Computed values

- defect formed in silicon by removing 1 Si and inserting 1 B, 1 N and 2 H (structure 395829): PBEsol energy difference ΔE with respect to the starting configuration -0.25 eV